Computed values

Pt2Ni3 (I4/mmm) | HSE (remark: doubtful: the cells may be in different spin or electronic states, so their differences needn't come from the stated change) | near-Fermi-level density of states (DOS, window half-width ≈ 0.4 eV): 0.367 states/eV per atom | spin polarization near EF: -32.83 % | max. atomic spin moment ms: 1.219 μ_B
LiO8 (P-1), K substituting for Li, 1 in 4 | SOGGA (remark: doubtful: the average over energy may be far from the value at the Fermi level itself, and can even change the other way) | near-Fermi-level density of states (DOS, window half-width ≈ 0.4 eV): 0.309 states/eV per atom
D024 TiPt3, Ti-site Mg (site 2 of 2), 1 out of 12 | r2SCAN+SOC | near-Fermi-level density of states (DOS, window half-width ≈ 0.4 eV): 0.458 states/eV per atom
Ca3Pd7Ag2 (C2/m) | HSE12s | near-Fermi-level density of states (DOS, window half-width ≈ 0.4 eV): 0.273 states/eV per atom